Simulation summary

crystal, space group, theory, remark, formation energy from the elements [eV atom⁻¹]
Ag7 Au1, "C2/m, No. 12", HSE06 hybrid DFT, -, 0.0
Br2 I1 O1 Ta1, "C2/m, No. 12", DFT-LDA, doubtful: it includes the strain energy of another functional's geometry, -1.8